Simulation summary

Hf7B10N2 (space group P-6m2)
functional: r²SCAN
bulk modulus: 261 GPa

BeIn2S4 (space group Pc)
functional: r2SCAN+rVV10
density: 3.96 g/cm³
energy above competing phases: 41 meV/atom
cohesive energy: 3.93 eV/atom

NaSiO(OH)3 (space group R-3)
functional: r2SCAN+rVV10
net magnetic moment: 0.00 μB per atom

Ca1 In1 Se8 Y3 Zn1 (0001) (space group R3m, #160)
functional: r2SCAN+rVV10
surface energy: 0.51 J/m²

In2 Sb4 Sn1 Zn1 (213) (space group I$\bar{4}$2m, #121)
functional: r2SCAN+rVV10
remark: may be polar
surface energy: 0.71 J/m²

CaPdSn2O6 (space group Cmmm)
functional: HSE
calculated least direct gap: 2.94 eV

Cm3TaO7 (space group Cmcm)
functional: r2SCAN+rVV10
largest atomic moment: 6.42 μB
magnetisation: 0.00 T
lead of parallel spins over the best other order: -22 meV per magnetic atom

CuAlP4 (space group P41)
functional: r2SCAN+rVV10
bulk modulus: 93 GPa

ZnBeS2 (space group Pmc21), P on S's site
functional: the study of a defect (r2SCAN, against HSE06's band edges, with one trapped carrier's self-interaction removed)
defect's formation energy in mid-gap, under the growth that favours it: 0.54 eV

P1 S3 Sb1 (space group P2$_1$/c, #14)
functional: r2SCAN+rVV10
net magnetic moment: 0.00 μB per atom

Cu3 O4 Rb1 (space group P4/mmm, #123)
functional: r2SCAN+U+rVV10
density: 4.57 g/cm³
energy above competing phases: 58 meV/atom

NaYIr4Si4 (space group P4/mmm)
functional: r²SCAN
net magnetic moment: 0.00 μB per atom

Hf3Os2AgBi (space group P4/nmm)
functional: r²SCAN
calculated band gap: 0.00 eV

h-BN-type magnesium oxide, ion: O, by: vacancy, directions: 3
functional: a learned potential (on structures that it relaxed and DFT didn't)
migration barrier for O by vacancies in all three directions, by a learned potential: 1.72 eV

Bi5 F1 N4 O19 Pb1 (space group P1, #1), NM calculation
functional: optB86b-vdW
density: 6.95 g/cm³

Co1 Tc3 (0001) (space group R$\bar{3}$m, #166)
functional: r²SCAN
surface energy: 2.53 J/m²